Q: What does DFT-PBEsol give for TaV₂N₃ (space group P6₃mc, no. 186) (remark: doubtful)?
A: The phonon-limited resistivity at 300 K is 140.6 μΩ cm.

Task: estimate the DFT (LDA) result for Sb₂Se₂Te (space group R3̄m, no. 166) (-1% strain applied along the [112̄0] axis) (remark: without LO-TO splitting).
Answer: highest zone-center phonon 193 cm⁻¹

Q: What does HISS give for Ta₂MoN₃ (space group R32, no. 155) (+1% strain applied along the [0001] axis) (remark: without LO-TO splitting)?
A: The highest zone-center phonon is 616 cm⁻¹.

Task: estimate the DFT-HSE06 result for ordered Mg₀.₆Zn₀.₄Se (space group I4̄m2, no. 119) (+3% strain applied along the [110] axis).
Answer: theoretical smallest direct gap 2.906 eV